Computed values

Sc3P(1 2 0) (Pnma) by r²SCAN → vacuum work function 3.13 eV